{"compound": "polar-oriented GaN with Si3N4 overlayers", "system": "N atom (bonded to 2 Si at 1.68 to 1.72 Å and 1 Ga at 1.91 Å; 2.7 Å from the defect's centre; 1.1 Å into the amorphous Si3N4 from the interface at the Ga face (0001) of GaN) at an N dangling bond (backed by two Si and one Ga) (charge -1; 1.2 Å into the amorphous Si3N4 from the interface at the Ga face (0001) of GaN) in a stack", "method": "PBEsol ΔSCF on HSE06 geometries", "remark": "atoms' shifts narrowly missed their lab check; one small model of the interface; includes this model's interface dipole", "N 1s XPS chemical shift relative to the average binding energy inside defect-free GaN [eV]": -1.10, "nitrogen 1s chemical shift excluding final-state screening, referred to the average photoemission line inside the GaN without the defect [eV]": -1.72, "N 1s final-state shift vs. the average peak position in the interior of the pristine GaN [eV]": 0.62}